| Crystal | Space group | Case | Method | Remark | Result |
|---|---|---|---|---|---|
| hexagonal molybdenum phosphide | P-6m2 | Ga at the Mo position | PBEsol on r2SCAN geometries | not checked against measurements | solution energy (against bulk Ga and bulk Mo) 3.53 eV |
| SiCl4 adsorbed on Ni/Si-terminated NiSi(111) precovered with 1.9 dmap per nm² | - | 1.54 nm² cell, dmap: 1-dimethylamino-2-propoxide | r2SCAN+rVV10//rev-vdW-DF2 | the same calculation in rev-vdW-DF2 missed its lab check on clean surfaces; the layer has a lower arrangement that the search missed | adsorption energy (negative if bound) -0.46 eV |
| amorphous In-Ga mixed oxide with a molar In-to-Ga ratio of 1:5 | - | Ga atom (bonded to 4 O; 3.79 Å from the defect) at an O vacancy (charge +2; the missing O was bonded to 3 Ga; nearest metals Ga at 1.8 Å, Ga at 1.9 Å, Ga at 3.3 Å, Ga at 3.5 Å and Ga at 3.6 Å) | r²SCAN | such values missed their lab check; a learned potential made the glass; includes a lasting rearrangement of the glass | quadrupole coupling C_Q of ⁷¹Ga 24.0 MHz; field-gradient asymmetry η 0.70 |
| Na and Y co-doped wurtzite ZnO (16.7% and 16.7% of cation sites, respectively) | - | stress-free, single Zn32Na8Y8O48 special quasirandom structure, lowest-barrier path found without constraints for polarization reversal in 48 formula units | DFT-LDA | not checked against measurements | switching barrier 22.2 meV per formula unit |
| tetragonal ordered Ga0.5Al0.5Sb | P-4m2 | interstitial Mn, chemically ordered alloy | DD-RSH-CAM | - | distance from the Mn atom to its nearest neighbour, Ga (charge +2) 2.80 Å; distance from the Mn atom to its nearest neighbour, Ga (charge +1) 2.80 Å |
| 4H-silicon carbide | - | complex of N at the C position and the Si vacancy, hk pair with h on the C sublattice and k on the Si sublattice, net magnetic moment 2 μB when the charge is -1 and 1 μB when it is -2 | r²SCAN | such barriers missed their lab check, and real ones can be far lower | Marcus capture barrier (electron capture at charge -1) 0.13 eV |
| theta-alumina | - | Al vacancy, aluminum site having 4 oxygen neighbours, mean distance 1.77 Å, excess of spin-up over spin-down worth 2 μB at charge -1 and 1 μB at charge -2, charge -2 relaxed to a metastable form | DD-r2SCAN | such values missed their lab check | emission width at 0 K (electron capture at charge -1) 0.79 eV; emission width at 0 K (hole capture at charge -2) 0.80 eV |
| rutile germanium dioxide | - | Cu at the Ge position, charge +1, spin 2, about C2v symmetry, nucleus: Cu with 6 O at 1.90 to 1.98 Å, part of the defect and with the most spin | DD-PBE0 on HSE06 geometries | transition-metal guests' couplings missed their lab check; the orbital term is left out, and may be large | axial ⁶³Cu hyperfine coupling b (A∥ = a + 2b) -8.30 MHz |